{"compound": "pristine (100) surface of TiN", "system": "MoCl5 adsorbed on a full inhibitor layer of phenol (bound by phenol → C6H5O* + ½ H2; 5.6 per nm²), less one molecule per cell,, in-plane cell area 1.78 nm²", "method": "transition-state theory on optB88-vdW//r²SCAN+rVV10", "remark": "not checked against measurements; each molecule is taken to wait as the bound ion; its electronic state is in doubt; the adsorbed precursor has a lower state, perhaps behind a barrier; the adsorbed precursor is ionized, so this holds only at about one per cell; with estimated vibrations", "Arrhenius activation energy of molecular desorption (400 °C) [eV]": 1.75, "log10 of the rate constant of molecular desorption in s⁻¹ (250 °C)": -0.1, "log10 of the rate constant of molecular desorption in s⁻¹ (400 °C)": 3.7, "log10 of the rate constant of molecular desorption in s⁻¹ (550 °C)": 6.1}
{"compound": "a-HfO₂ with a surface OH coverage of 6.7 per nm²", "system": "tetrakis(ethylmethylamido)hafnium adsorbed on a full inhibitor layer of ethanol (bound by EtOH + OH* → C2H5O* + H2O; 5.9 per nm²), in-plane cell area 1.19 nm²", "method": "transition-state theory on ωB97M-V//r²SCAN+rVV10", "remark": "not checked against measurements; crowded by its periodic images; one patch of a glass that a learned potential made; with estimated vibrations", "Arrhenius activation energy of molecular desorption (250 °C) [eV]": 0.97, "log10 of the rate constant of molecular desorption in s⁻¹ (150 °C)": 8.9, "log10 of the rate constant of molecular desorption in s⁻¹ (250 °C)": 11.1, "log10 of the rate constant of molecular desorption in s⁻¹ (350 °C)": 12.6}
{"compound": "bare Ru(0001)", "system": "H2O adsorbed on a full inhibitor layer of 2,2,6,6-tetramethyl-3,5-heptanedione (enol) (bound by Hthd → C11H19O2* + ½ H2; 1.9 per nm²), 1.57 nm² cell", "method": "transition-state theory on rev-vdW-DF2//r²SCAN+rVV10", "remark": "r2SCAN+rVV10 missed its lab check on layers' densities and losses; the reference surface relaxed to a lower form", "Arrhenius activation energy of molecular desorption (250 °C) [eV]": 1.09, "log10 of the rate constant of molecular desorption in s⁻¹ (150 °C)": 3.9, "log10 of the rate constant of molecular desorption in s⁻¹ (250 °C)": 6.4, "log10 of the rate constant of molecular desorption in s⁻¹ (350 °C)": 8.1, "log10 of the rate constant of molecular desorption in s⁻¹ (450 °C)": 9.3}
{"compound": "a-SiO₂ with a surface OH coverage of 4.1 per nm²", "system": "trihydrido(trimethylamine)aluminium adsorbed on a full inhibitor layer of (dimethylamino)trimethylsilane (bound by SiMe3(NMe2) + H* → SiC3H9* + C2H7N; 2.8 per nm²), less one molecule per cell,, in-plane cell area 1.45 nm²", "method": "transition-state theory on rev-vdW-DF2//r²SCAN+rVV10", "remark": "not checked against measurements; one patch of a glass that a learned potential made; the slab has a lower form; with estimated vibrations", "Arrhenius activation energy of molecular desorption (250 °C) [eV]": 0.48, "log10 of the rate constant of molecular desorption in s⁻¹ (150 °C)": 10.6, "log10 of the rate constant of molecular desorption in s⁻¹ (250 °C)": 11.7, "log10 of the rate constant of molecular desorption in s⁻¹ (350 °C)": 12.5}
{"compound": "bare W(110)", "system": "MoCl5 adsorbed on a full inhibitor layer of (3-aminopropyl)triethoxysilane (bound by APTES → SiC7H18NO2* + C2H5O*; 1.3 per nm²), 1.48 nm² cell", "method": "transition-state theory on r²SCAN+rVV10", "remark": "not checked against measurements; the adsorbed precursor is ionized, so this holds only at about one per cell; the reference layer relaxed to a lower form; with estimated vibrations", "Arrhenius activation energy of molecular desorption (400 °C) [eV]": 2.59, "log10 of the prefactor of molecular desorption in s⁻¹ (400 °C)": 16.8, "log10 of the rate constant of molecular desorption in s⁻¹ (250 °C)": -8.1, "log10 of the rate constant of molecular desorption in s⁻¹ (400 °C)": -2.5, "log10 of the rate constant of molecular desorption in s⁻¹ (550 °C)": 1.0}